Computed values

formula  space group  method  result
Cs₂Cu₃F₁₂Hf  R3̄m, No. 166  r2SCAN  bulk modulus 39 GPa
AgMnRhCl6  P-31c  r2SCAN+U shifted to the HSE06 gap  onset of direct absorption at 1 per μm 2.90 eV; calculated onset above band gap 0.11 eV; onset of direct absorption at 10 per μm 2.97 eV; direct absorption at 589 nm 0.00 per μm; efficiency of an ideal solar cell 0.5 μm thick by direct absorption 5.8 %